Simulation summary

[r²SCAN on HSE06 geometries] wurtzite AlN (P63mc, #186), complex formed by a boron-on-aluminum substitution and a gallium-on-aluminum substitution, charge +1, spin 1/2, about C1 symmetry, nucleus: Al with 4 N at 1.86 to 1.88 Å, 1.88 Å from the atom with the most spin, the higher in isotropic coupling's size of 2 such (remark: the sign means little, as η is near 1): ²⁷Al CQ = -3.29 MHz